crystal & space group & system & method & remark & result \\
\hline
Y2Rh3Al & R-3m, no. 166 & - & HSE06 & - & electronic DOS in a window of about ±0.2 eV centered on the Fermi energy 0.336 states/eV per atom \\
Hf3Te2 & I4/mmm, no. 139 & +1.5% strain applied along the [100] axis & SCAN+rVV10 & - & electronic DOS in a window of about ±0.2 eV centered on the Fermi energy 0.466 states/eV per atom; ΔE vs. the undeformed cell 1.326 meV per atom; σ (uniaxial, tension positive) 1.260 GPa \\
TaRh5 & Cmmm, no. 65 & - & HSE06 & - & electronic DOS in a window of about ±0.2 eV centered on the Fermi energy 0.491 states/eV per atom; Voigt–Reuss–Hill shear modulus 161.4 GPa; polycrystalline Young's modulus (Hill) 407.2 GPa; isotropic Poisson ratio (VRH) 0.261; vL (polycrystal) 6.043 km/s; shear sound speed (polycrystalline) 3.435 km/s \\
niobium disilicide & Cmcm, no. 63 & +2.4% isotropic strain within the (001) plane & HSE06 & - & electronic DOS in a window of about ±0.2 eV centered on the Fermi energy 0.324 states/eV per atom; ΔE vs. the undeformed cell 15.32 meV per atom; avg. in-plane stress (+ = tension) 6.436 GPa \\
GaAlO2 & R-3m, no. 166 & -1.2% strain applied along the [1-100] axis & r2SCAN & - & electronic DOS in a window of about ±0.2 eV centered on the Fermi energy 0.007 states/eV per atom; ΔE vs. the undeformed cell 1.587 meV per atom; σ (uniaxial, tension positive) -4.145 GPa \\
AgZrTa & Cmme, no. 67 & - & TM & - & electronic DOS in a window of about ±0.2 eV centered on the Fermi energy 0.965 states/eV per atom \\
IrNiSi2 & Pmm2 & - & r²SCAN+rVV10+SOC & - & electronic DOS in a window of about ±0.2 eV centered on the Fermi energy 0.273 states/eV per atom; mean Fermi speed 5.482 10⁵ m/s \\
Ga2Al2N3As & P3m1, no. 156 & +1% isotropic strain within the (0001) plane & optB88-vdW & - & electronic DOS in a window of about ±0.2 eV centered on the Fermi energy 0.113 states/eV per atom \\
TaW3Mo4 & Pmmm, no. 47 & - & HSE06 & doubtful & electronic DOS in a window of about ±0.2 eV centered on the Fermi energy 0.432 states/eV per atom \\
ZnZr2Sn & I4/mmm, no. 139 & - & HSE06 & - & electronic DOS in a window of about ±0.2 eV centered on the Fermi energy 0.487 states/eV per atom; mean Fermi speed 5.377 10⁵ m/s; Voigt–Reuss–Hill shear modulus 57.20 GPa; polycrystalline Young's modulus (Hill) 145.6 GPa; elastic stiffness constant C11 151.8 GPa; elastic stiffness constant C12 87.88 GPa \\
W3Mn & Cmmm, no. 65 & - & r²SCAN-L & - & electronic DOS in a window of about ±0.2 eV centered on the Fermi energy 0.625 states/eV per atom; mean Fermi speed 4.712 10⁵ m/s; spin polarisation near the Fermi level 19.82 %; highest spin moment of any atom 2.124 μB \\
Li2Cu & I4/mmm, no. 139 & - & HSE12s & - & electronic DOS in a window of about ±0.2 eV centered on the Fermi energy 0.345 states/eV per atom; mean Fermi speed 7.825 10⁵ m/s \\
L12 NbRh3 & - & +3% isotropic strain within the (110) plane & HSE12 & - & electronic DOS in a window of about ±0.2 eV centered on the Fermi energy 0.330 states/eV per atom; mean Fermi speed 7.218 10⁵ m/s; ΔE vs. the undeformed cell 45.77 meV per atom; avg. in-plane stress (+ = tension) 16.28 GPa \\
CaScCu2Ge2 & P-3m1, no. 164 & - & LDA & - & electronic DOS in a window of about ±0.2 eV centered on the Fermi energy 0.394 states/eV per atom \\
Hf2CrPd & Fm-3m & - & HSE06 & - & electronic DOS in a window of about ±0.2 eV centered on the Fermi energy 0.430 states/eV per atom; mean Fermi speed 3.161 10⁵ m/s; Voigt–Reuss–Hill shear modulus 66.50 GPa; polycrystalline Young's modulus (Hill) 174.8 GPa; elastic stiffness constant C11 285.3 GPa; elastic stiffness constant C12 92.07 GPa \\
TaRh2Ga & P4/mmm & on the lattice of VRh2Ga & r2SCAN & - & electronic DOS in a window of about ±0.2 eV centered on the Fermi energy 0.406 states/eV per atom; mean Fermi speed 7.035 10⁵ m/s; polarization-averaged intraband plasma energy 6.675 eV; bare in-plane plasma frequency ωp,ab 6.673 eV; intraband plasma frequency ωp (E ∥ c) 6.679 eV; direction-averaged ρλ 8.660 10⁻¹⁶ Ω m² \\
Sc2MoAl2Ga & C2/m & - & AM05 & - & electronic DOS in a window of about ±0.2 eV centered on the Fermi energy 0.777 states/eV per atom \\
V4Ni & C2/m, no. 12 & - & r2SCAN & - & electronic DOS in a window of about ±0.2 eV centered on the Fermi energy 1.040 states/eV per atom \\
A15 vanadium-gallium & - & -1.5% isotropic strain within the (001) plane & HSE06 & - & electronic DOS in a window of about ±0.2 eV centered on the Fermi energy 0.742 states/eV per atom; ΔE vs. the undeformed cell -9.143 meV per atom; avg. in-plane stress (+ = tension) 1.622 GPa \\
MoCuAl2 & P4/mmm, no. 123 & - & HSE06 & - & electronic DOS in a window of about ±0.2 eV centered on the Fermi energy 0.208 states/eV per atom; spin polarisation near the Fermi level 25.57 %; Voigt–Reuss–Hill shear modulus 98.24 GPa; polycrystalline Young's modulus (Hill) 243.9 GPa; elastic stiffness constant C11 272.1 GPa; elastic stiffness constant C12 90.69 GPa \\
V5Pd & Cmmm, no. 65 & in the unit cell of Nb5Pd & r2SCAN & doubtful & electronic DOS in a window of about ±0.2 eV centered on the Fermi energy 1.623 states/eV per atom; spin polarisation near the Fermi level -4.40 %; highest spin moment of any atom 2.111 μB \\
1T-tantalum disulfide & - & +2.4% strain applied along the [11-20] axis & rVV10 & - & electronic DOS in a window of about ±0.2 eV centered on the Fermi energy 0.576 states/eV per atom; mean Fermi speed 4.753 10⁵ m/s; ΔE vs. the undeformed cell 4.885 meV per atom; σ (uniaxial, tension positive) 3.147 GPa \\
Cu3TiS2Te2 & Cmm2, no. 35 & - & MS-PBEl & - & electronic DOS in a window of about ±0.2 eV centered on the Fermi energy 0.536 states/eV per atom \\
Hf2Nb2Cu & I4/mmm & - & PBEsol & - & electronic DOS in a window of about ±0.2 eV centered on the Fermi energy 0.981 states/eV per atom; Voigt–Reuss–Hill shear modulus 52.64 GPa; polycrystalline Young's modulus (Hill) 140.8 GPa; elastic stiffness constant C11 223.8 GPa; elastic stiffness constant C12 113.2 GPa; elastic stiffness constant C13 114.2 GPa \\
Sc2CuIn & P4/mmm, no. 123 & in the unit cell of Sc2AuIn & HSE06 & - & electronic DOS in a window of about ±0.2 eV centered on the Fermi energy 0.487 states/eV per atom; mean Fermi speed 4.902 10⁵ m/s \\
TiRh2Pd & P4/mmm, no. 123 & - & HSE06 & - & electronic DOS in a window of about ±0.2 eV centered on the Fermi energy 0.527 states/eV per atom; mean Fermi speed 5.478 10⁵ m/s; Voigt–Reuss–Hill shear modulus 130.3 GPa; polycrystalline Young's modulus (Hill) 331.5 GPa; elastic stiffness constant C11 371.4 GPa; elastic stiffness constant C12 169.4 GPa \\
BaPtZnGe2 & I-4m2, no. 119 & - & HSE06 & - & electronic DOS in a window of about ±0.2 eV centered on the Fermi energy 0.328 states/eV per atom \\
TiSTe & P-6m2 & at 1.5 GPa & rVV10 & - & electronic DOS in a window of about ±0.2 eV centered on the Fermi energy 0.819 states/eV per atom; spin polarisation near the Fermi level 23.44 %; highest spin moment of any atom 0.161 μB \\
Y2Si3Al3 & Pmmm & - & r²SCAN+SOC & - & electronic DOS in a window of about ±0.2 eV centered on the Fermi energy 0.379 states/eV per atom \\
YTiPt & P4/nmm, no. 129 & in the unit cell of YScPt & AM05 & - & electronic DOS in a window of about ±0.2 eV centered on the Fermi energy 1.088 states/eV per atom \\
YCd5 & F-43m, no. 216 & - & PBEsol & - & electronic DOS in a window of about ±0.2 eV centered on the Fermi energy 0.462 states/eV per atom; elastic stiffness constant C11 60.68 GPa; elastic stiffness constant C12 63.14 GPa; elastic stiffness constant C44 19.66 GPa \\
Mg2La2Pd & I4/mmm, no. 139 & -1.5% isotropic strain within the (001) plane & r2SCAN & - & electronic DOS in a window of about ±0.2 eV centered on the Fermi energy 0.774 states/eV per atom; avg. in-plane stress (+ = tension) -0.885 GPa \\